Computed values

Compound & Case & Functional & BE(Mo 3d5/2) relative to the Fermi edge with single-line experimental calibration [eV] & Mo 3d5/2 binding energy shift relative to the substrate peak [eV] & Initial-state Mo 3d5/2 chemical shift referenced to the substrate signal [eV] & Final-state term of ΔE$_{B}$(Mo 3d5/2) relative to the substrate peak [eV] \\
\hline
Mo(110), with half a layer of O in threefold hollows (2×1) & surface Mo atom (bonded to 2 O and 10 Mo, and to O of the adsorbate; 1.1 Å below the adsorbate-free surface's top heavy atom) beside intact adsorbed acetic acid, coverage 0.89 per nm² & r2SCAN ΔSCF on r2SCAN+rVV10 geometries & 228.41 & 0.51 & 0.60 & -0.09 \\